Compound & Symmetry & Theory & Calculated energy band gap [eV] \\
\hline
rhombohedral Na₃LuF₆ & R3, No. 146 & DFT-r2SCAN & 6.41 \\